Calculated properties

SevenNet-0 (machine-learned potential) predicts that orthorhombic MoRhP in #62 has an atomic volume of 14 A^3/atom.